Simulation summary

compound  symmetry  functional  result
ZnCr2(PO4)2  No. 15  r2SCAN+U  minimum P–O interatomic distance 1.50 Å; minimum Zn–O interatomic distance 1.87 Å; minimum Cr–O interatomic distance 1.97 Å
Ag2Zn4Al3  P3m1  r²SCAN  minimum Ag–Zn interatomic distance 2.63 Å; closest Zn–Zn contact distance 2.70 Å; minimum Zn–Al interatomic distance 2.75 Å; minimum Ag–Al interatomic distance 2.77 Å
lanthanum gold zinc silicide LaAu2ZnSi  No. 119  r²SCAN  minimum Au–Si interatomic distance 2.53 Å; minimum Au–Zn interatomic distance 2.53 Å; minimum La–Au interatomic distance 3.40 Å
In2SbP  P-4m2  r2SCAN+rVV10  minimum In–P interatomic distance 2.60 Å; minimum In–Sb interatomic distance 2.78 Å
W4MoCr intermetallic  No. 123  r²SCAN  minimum W–Cr interatomic distance 2.66 Å; minimum W–Mo interatomic distance 2.72 Å
Rb2NbSCl5  No. 107  r2SCAN+rVV10  minimum Nb–S interatomic distance 2.19 Å; minimum Nb–Cl interatomic distance 2.41 Å; minimum Rb–S interatomic distance 3.49 Å
Rb2KCrOF5  Fmm2  r2SCAN+U  minimum Cr–O interatomic distance 1.68 Å; minimum Cr–F interatomic distance 1.88 Å; minimum K–F interatomic distance 2.50 Å; minimum Rb–F interatomic distance 3.04 Å
Sr2Pt3In4 intermetallic  No. 189  r²SCAN  minimum Pt–In interatomic distance 2.67 Å; minimum Sr–Pt interatomic distance 2.94 Å
K4HfSb2F14  No. 2  r²SCAN  minimum Sb–F interatomic distance 1.96 Å; minimum Hf–F interatomic distance 2.00 Å; minimum K–F interatomic distance 2.63 Å
V6MnRh intermetallic  No. 38  r²SCAN  minimum V–Mn interatomic distance 2.52 Å; closest V–V contact distance 2.52 Å; minimum V–Rh interatomic distance 2.55 Å
Pd3Zn intermetallic  No. 221  r²SCAN  closest Pd–Pd contact distance 2.74 Å; minimum Pd–Zn interatomic distance 2.74 Å
LiScTeSe  No. 156  r2SCAN+rVV10  minimum Li–Se interatomic distance 2.48 Å; minimum Sc–Se interatomic distance 2.69 Å; minimum Li–Te interatomic distance 2.75 Å